{"compound": "2×1-reconstructed Ge(001), otherwise H-terminated", "system": "reaction B(CH3)3(g) → B(CH3)2* + CH3* (dissociative adsorption) at the two atoms of one dimer (bare Ge and bare Ge), 2.56 nm² surface cell", "method": "transition-state theory on RPBE//r²SCAN+rVV10", "remark": "r2SCAN+rVV10 missed its lab check on barriers", "lg(r/s⁻¹) per free surface site, gas → TS, 1 Torr, 300 °C": -9.3, "lg(r/s⁻¹) per free surface site, gas → TS, 1 Torr, 400 °C": -7.9, "lg(r/s⁻¹) per free surface site, gas → TS, 1 Torr, 500 °C": -6.9}
{"compound": "O(2×1)/Mo(110) with threefold-hollow adsorption at θ_O = 0.5", "system": "surface Mo atom (bonded to O and 10 Mo, and to Br of the adsorbate; 1.0 Å below the adsorbate-free surface's top heavy atom; one of 3 alike) beside intact adsorbed HfBr4, at a coverage of 0.89/nm²", "method": "r²SCAN+rVV10", "remark": "partly dissociated, with a bond stretched by over 18%", "bond distance R(Mo–O) [Å]": 2.21, "minimum Mo–Mo bond length [Å]": 2.58, "maximum bond distance r_max(Mo–Mo) [Å]": 3.28, "surface–adsorbate Mo–Br bond length [Å]": 2.73}
{"compound": "gaseous ZnH(SiH3)", "system": "name: hydrido(silyl)zinc", "method": "ωB97X-D3(BJ)", "net Hirshfeld charge on the Zn atom [e]": 0.34, "Hirshfeld partial charge on the terminal hydrogen bound to the central zinc [e]": -0.18, "Hirshfeld group charge q(silyl) [e]": -0.16}
{"compound": "Al(CH₃CH(CH₃)O)I* → Al(CH₃CH(CH₃)O)* + I* on Al-terminated Al₃Ti(110)", "method": "harmonic transition-state theory on RPBE//rev-vdW-DF2", "decadic logarithm of the forward rate coefficient in s⁻¹ at 200 °C": 7.8, "decadic logarithm of the forward rate coefficient in s⁻¹ at 300 °C": 8.8, "decadic logarithm of the forward rate coefficient in s⁻¹ at 400 °C": 9.4, "log10 of the reverse rate coefficient in s⁻¹ per surface site at 300 °C, for unit coverages of the reacting species": 12.2}
{"compound": "InGaZnO₄ in a low-density amorphous state at 5.53 g/cm³", "system": "metal with the most spin at an O vacancy holding one H (charge 0; with one electron trapped on metals)", "method": "r²SCAN", "remark": "not checked against measurements; a learned potential made the glass; this method's Ga and In couplings were 30 to 70% too small in two measured radicals; the isotropic part lacks core polarization; such forms are almost never the stable ones; most sites may ionize in a larger cell", "isotropic ¹¹⁵In hyperfine coupling (mean over 15 sites where that is In) [MHz]": 4562, "¹¹⁵In contact hyperfine constant (min over sites where that atom is In, N = 15) [MHz]": 2484, "maximum ¹¹⁵In a_iso across the 15 sites where that metal is indium [MHz]": 8593, "scatter (1σ) of the isotropic ¹¹⁵In hyperfine coupling (over 15 sites where that is In) [MHz]": 1613, "isotropic ¹¹⁵In hyperfine coupling (mean over the 5 sites where it's bonded to 3 O) [MHz]": 6022, "isotropic ¹¹⁵In hyperfine coupling (mean over the 6 sites where it's bonded to 4 O) [MHz]": 4101}
{"compound": "the gas-phase reaction NbCl4(OSiMe3) → NbCl4 + OSiMe3", "method": "PBE0-D3(BJ)", "remark": "not checked against measurements", "ΔH_diss(298 K) of the bond [kJ/mol]": 382.6, "entropy change of the reaction at 298 K and 1 bar [J/(mol K)]": 187}
{"compound": "gas-phase protolysis Ru(dmpd)2 + HCOOH → Ru(HCOO)(dmpd) + Hdmpd", "system": "Hdmpd: 2,4-dimethyl-1,3-pentadiene, dmpd: 2,4-dimethylpentadienyl", "method": "transition-state theory with Eckart tunneling on ωB97M-V//ωB97X-D3(BJ)", "remark": "this method missed its lab check on rates; part of the path wasn't followed, so the barrier may be higher", "base-10 logarithm of the limiting high-pressure rate constant k_∞ in cm³ molecule⁻¹ s⁻¹ at 100 °C": -20.6, "base-10 logarithm of the limiting high-pressure rate constant k_∞ in cm³ molecule⁻¹ s⁻¹ at 200 °C": -19.4, "base-10 logarithm of the limiting high-pressure rate constant k_∞ in cm³ molecule⁻¹ s⁻¹ at 300 °C": -18.6, "base-10 logarithm of the limiting high-pressure rate constant k_∞ in cm³ molecule⁻¹ s⁻¹ at 400 °C": -18.0}
{"compound": "reaction SiBr4* → SiBr3* + Br* on Si-terminated ZrSi2(021) (axes c < a < b)", "method": "harmonic transition-state theory on RPBE//rev-vdW-DF2", "remark": "the reactant is unbound in this method, so this means little", "decadic logarithm of the forward rate coefficient in s⁻¹ at 200 °C": 9.9, "decadic logarithm of the forward rate coefficient in s⁻¹ at 300 °C": 10.5, "decadic logarithm of the forward rate coefficient in s⁻¹ at 400 °C": 10.8}
{"compound": "amorphous SiO₂ with 4.1 OH/nm²", "system": "reaction O-H* + MoCl5 → O-MoCl4* + HCl at a full inhibitor layer of butyltrihydroxysilane (bound by Si(nBu)(OH)3 + H* → SiC4H11O2* + H2O; 2.8 per nm²), less one molecule per cell,, 1.45 nm² supercell, gas pressure 10 Pa", "method": "transition-state theory on HSE06-D3(BJ)//r²SCAN+rVV10", "remark": "not checked against measurements; one patch of a glass that a learned potential made; the slab has a lower form; with estimated vibrations", "log10(k/s⁻¹) from the adsorbed state at 400 °C": 3.9}
{"compound": "elementary step NH₂* → NH* + H* on Si-terminated MoSi₂(101̄1) (hexagonal phase)", "method": "optB88-vdW//rev-vdW-DF2", "remark": "not checked against measurements", "reaction energy at infinite separation of the adsorbed species [eV]": 0.10}
{"compound": "gaseous SO2Cl2⁺", "system": "doublet, cation of: sulfuryl chloride", "method": "ωB97X-D3(BJ)", "zero-point vibrational energy [eV]": 0.282, "lowest vibrational frequency in the harmonic approximation [cm^-1]": 159, "highest harmonic vibrational frequency [cm^-1]": 1194}
{"compound": "*Ta(NH₂)Cl₂ + *H → *Ta(NH₂)Cl + *HCl step over N-terminated ε-phase TaN(101̄1)", "method": "RPBE//rev-vdW-DF2", "remark": "a much lower path may exist; the saddle is mainly another motion than the bond's breaking; a reactant or product has no intact minimum", "E_TS − E_IS, with the reactants adsorbed separately as the initial state [eV]": 2.90}
{"compound": "Si₀.₅Ge₀.₅(100)-(2×1) slab with every dimer atom bonded to a single H", "system": "etch step (*Si)2(*SiH)GeF + HF(g) + H2O(g) → (*Si)2GeF2 + *SiH2 + H2O(g) (HF breaking the Ge-Si dimer bond, with H2O as the proton's relay), site with one Ge atom initially bonded to one F (1.76 Å) and three Si (2.40, 2.41, 2.45 Å), 1.22 nm² surface cell", "method": "transition-state theory on HSE06-D3(BJ)//r²SCAN+rVV10", "remark": "r2SCAN+rVV10 missed its lab check on barriers; one random arrangement of the alloy", "log10 k_ads→TS (s⁻¹) at 25 °C, adsorbed state as reactant": -13.7, "log10 k_ads→TS (s⁻¹) at 250 °C, adsorbed state as reactant": -2.8, "log10 k_ads→TS (s⁻¹) at 600 °C, adsorbed state as reactant": 2.9}
{"compound": "Ru monomer on Co(0001) with a quarter of the first-layer atoms replaced by Au", "method": "transition-state theory on RPBE", "remark": "not checked against measurements; the added element's arrangement is assumed; the prefactor is assumed, and may be tenfold off", "exchange rate per path with a surface atom at 25 °C [s⁻¹]": 3e-11, "exchange rate per path with a surface atom at 100 °C [s⁻¹]": 1.2e-06, "exchange rate per path with a surface atom at 250 °C [s⁻¹]": 0.22, "exchange rate per path with a surface atom at 400 °C [s⁻¹]": 180}
{"compound": "perovskite-phase BaTiO₃", "system": "coherent (001) layer, biaxial misfit strain u_m = -1%, Cm phase, pseudo-cubic axes ordered a ≤ b", "method": "r²SCAN+rVV10", "remark": "not checked against measurements; functionals give different space groups", "lattice constant a [Å]": 3.966, "b [Å]": 3.966, "c-axis lattice constant [Å]": 4.067, "V_cell/Z [Å3]": 63.96, "mean metal–anion–metal bridging angle between octahedra [°]": 172.6, "largest absolute difference between a cell angle and 90° [°]": 0.1}
{"compound": "bare Pt(111)", "system": "MoCl5 adsorbed on a full inhibitor layer of aniline (bound by aniline → aniline*; 1.8 per nm²), less one molecule per cell,, 1.67 nm² cell", "method": "r²SCAN+rVV10", "nearest-neighbour distance from the molecule's Cl to surface Pt [Å]": 2.43, "nearest-neighbour distance from the molecule's Mo to surface Pt [Å]": 2.56, "vertical position of the precursor's Mo atom relative to the topmost non-hydrogen atom of the unperturbed layer, positive above [Å]": -0.5, "net Bader charge of the adsorbed molecule [e]": -0.83}
{"compound": "CdS", "space_group": "P63mc", "system": "Sc on Cd's site at the I2 stacking fault on (0001), charge +1", "method": "r²SCAN", "QTAIM charge of Sc in the site adjacent to the fault plane [e]": 1.86, "d_NN(Sc), site closest to fault plane [Å]": 2.465, "Bader charge of Sc far from the fault [e]": 1.86, "nearest-neighbor distance of Sc far from the fault [Å]": 2.466}
{"compound": "single gas-phase pair of neutral Si and Au atoms", "system": "classical trajectories on the repulsive branch of the lowest potential curve found, at the stated c.m. energy", "method": "scalar-relativistic r²SCAN", "remark": "not checked against measurements", "momentum-transfer cross section at 100 eV [Å²]": 3.99, "momentum-transfer cross section at 300 eV [Å²]": 2.52, "momentum-transfer cross section at 1000 eV [Å²]": 1.33, "momentum-transfer cross section at 3000 eV [Å²]": 0.671}
{"compound": "a-InGaZnO (In:Ga:Zn = 4:2:3)", "system": "O atom (bonded to 2 In, 1 Ga and 1 Zn; 3.57 Å from the defect) at interstitial H (charge -1; as a hydroxyl; nearest metals In at 2.3 Å, Zn at 2.5 Å, In at 2.6 Å, Zn at 2.8 Å and In at 2.9 Å)", "method": "r²SCAN", "remark": "not checked against measurements; a learned potential made the glass; metals trap two of the electrons, and in HSE06 such forms are almost never as stable as charge +1; includes a lasting rearrangement of the glass; without the cell's charged background, about 0.2 eV higher per unit of positive charge; with the core hole its sign may differ", "initial-state O 1s binding energy relative to the average for oxygen in the defect-free film [eV]": 0.09, "initial-state contribution to the O 1s binding energy shift, referenced to the same atom with no defect present [eV]": -0.10}
{"compound": "vacuum-separated HfO₂ (101) slab containing 6 cation planes and constructed from the non-centrosymmetric orthorhombic structure (space group Pca2_1)", "system": "polar direction c, 36 Å² surface cell with 1 F⁻ attached to the positive face and 1 O exchanged for F on the negative face", "method": "r²SCAN+rVV10", "remark": "not checked against measurements", "surface energy (mean of both faces, relative to the crystal and free HF and H2O at 0 K) [J/m²]": 1.4, "excess energy over the bulk monoclinic (P21/c) polymorph and free HF and H₂O molecules at 0 K [meV per cation]": 564.2, "parent bulk phase energy with the monoclinic (P21/c) bulk set to zero [meV per cation]": 44.8, "E(modified film + released H₂O) − E(bare film + consumed HF), per pair of charges added to the faces [eV]": -4.414, "E_vac(P+ face) − E_vac(P− face) [eV]": -0.41, "ionization potential change ΔI compared with the bare slab (bulk valence band top to vacuum level, both faces averaged) [eV]": 0.81}
{"compound": "coincidence interface of Al-terminated θ-CuAl2(001) with Ti(0001)", "system": "heterointerface cell of 3:15 surface cells at 15°, Ti lattice strained to fit by 0.1% and -3.6%", "method": "RPBE", "remark": "not checked against measurements; an idealized interface; the partner is strained, as a thick film wouldn't be; the partner has distorted; the interface was relaxed in a higher electronic state; its electronic or magnetic state is unsure", "cleavage energy within the CuAl₂, with the interfacial CuAl₂ layer remaining attached [J/m²]": 1.75}
{"compound": "monoclinic ZrO2", "space_group": "P21/c", "system": "La on Zr's site next to interstitial H, charge -2, C1 symmetry, local vibrational mode: the 2nd highest of 3", "method": "RPBE at r²SCAN's lattice", "harmonic vibrational frequency (72-site supercell, single k-point) [cm^-1]": 1218}
{"compound": "acid hydrolysis of the Si–N bond in the silicon nitride cluster model Si(NH₂)₃-NHSiF₃ by H₃O⁺ in aqueous solution", "system": "associative pathway, 3 additional explicit waters, etchant concentration 1 mol/L", "method": "ωB97M-V/SMD//B3LYP-D4", "remark": "this method missed its lab check; the change with temperature is unreliable; probably overstates the barrier, as another protonated group would leave first; ωB97M-V's Si-N barriers are far below those from measured etch rates", "Gibbs free energy barrier at 80 °C (largest rise from the reactants or any preceding minimum) [kJ/mol]": 110.9, "common logarithm of the transition-state theory (TST) rate per bond per second in 1 molar etchant at 80 °C": -3.5, "Gibbs free energy barrier at 160 °C (largest rise from the reactants or any preceding minimum) [kJ/mol]": 112.8, "common logarithm of the transition-state theory (TST) rate per bond per second in 1 molar etchant at 160 °C": -0.6}
{"compound": "CoSi2", "system": "(113) surface, fluorite structure, unreconstructed, terrace ending in a whole Si-Co-Si layer, vicinal to (111), second lowest-energy edge termination in PBEsol at midway chemical potentials, whose least coordinated atom is Si with 5 neighbours, stoichiometric", "method": "LDA on rescaled PBEsol geometries", "remark": "not checked against measurements", "E_vac − E_F [eV]": 5.1}
{"compound": "clean tungsten (110) surface", "system": "reaction HfCl4 → HfCl3* + Cl* at a full inhibitor layer of 1,3-dimethylimidazol-2-ylidene (bound by IMe → C5H7N2* + ½ H2; 3.4 per nm²), 1.48 nm² supercell", "method": "r²SCAN+rVV10", "remark": "not checked against measurements; the inhibitors move aside, over an unknown barrier", "reaction energy to the adsorbed products, relative to the separated reactants [eV]": -0.59}
{"compound": "gas-phase dissociation Ir(C5Me5)(C2H4)2 → Ir(C2H4)2 + C5Me5", "method": "r²SCAN-D4//ωB97X-D3(BJ)", "remark": "not checked against measurements", "bond strength (BDE, 0 K) [eV]": 3.62}
{"compound": "bare TiN(100) surface", "system": "reaction InCp → C5H4In* + H* (by C-H scission, on the surface's metal atoms; InCp = (cyclopentadienyl)indium), 1.16 nm² supercell, gas pressure 10 Pa", "method": "transition-state theory on rev-vdW-DF2//r²SCAN+rVV10", "remark": "this method missed its lab check on sticking probabilities; assumes that the H is carried off; its electronic state is in doubt; with estimated vibrations", "log10 of the net rate per site in s⁻¹ at 150 °C, ignoring competing reactions": -11.4, "log10 of the net rate per site in s⁻¹ at 250 °C, ignoring competing reactions": -9.2, "log10 of the net rate per site in s⁻¹ at 350 °C, ignoring competing reactions": -7.6, "log10 of the net rate per site in s⁻¹ at 450 °C, ignoring competing reactions": -6.5}
{"compound": "gas-phase reaction Ir(dmap)3 → Ir(dmap)2 + dmap", "system": "dmap: 1-dimethylamino-2-propoxo", "method": "ωB97M(2)//PBE0-D3(BJ)", "remark": "not checked against measurements; the functionals disagree widely", "ΔH_diss(298 K) of the bond [kJ/mol]": 251.7}
{"compound": "clean C54-TiSi₂(001)", "system": "inhibitor layer of butylphosphonic acid (bound by BuPO3H2 → PC4H10O3* + H*), inhibitor coverage 0.6 nm⁻² (molecules), 1.57 nm² cell", "method": "r²SCAN+rVV10", "remark": "sensitive to the site; the slab has a lower form", "average O-Ti distance in the surface bonds [Å]": 2.03, "mean charge of a molecule's largest adsorbed fragment from Bader analysis [e]": -0.76, "supercell dipole moment change from the uninhibited surface, positive when the positive end points to the vacuum [e Å]": 0.35}
{"compound": "gas-phase dissociative ionization e⁻ + Si(O)MeF → Si(O)Me⁺ + F + 2 e⁻", "method": "CCSD(T)//ωB97X-D3(BJ)", "remark": "not checked against measurements", "thermodynamic threshold energy at 0 K [eV]": 14.58}
{"compound": "α-silicon nitride", "system": "indium substituting for silicon (InSi), at the 6c position, 4 × N at ⟨d⟩ = 1.74 Å", "method": "HSE", "remark": "the carriers may be the host's own; a charge may not be stable; the host's gap may be too narrow; not checked against measurements", "charge-state transition level (3−/−) referenced to the VBM [eV]": 5.69, "charge-state transition level (3−/−) under the CBM [eV]": 0.44}
{"compound": "[Zn(H₂O)₆]²⁺(aq) + C₆H₅N₃(aq) ⇌ [Zn(C₆H₅N₃)(H₂O)₅]²⁺(aq) + H₂O", "system": "ligand, in any protonation state: benzotriazole", "method": "PBE0-D3(BJ)/SMD//B3LYP-D4 with no outer waters", "remark": "the same calculation in ωB97M-V/SMD missed its lab check; the method's mean absolute error on like measurements is 8.8 log units", "log10 of the stability constant at 25 °C": 0.1}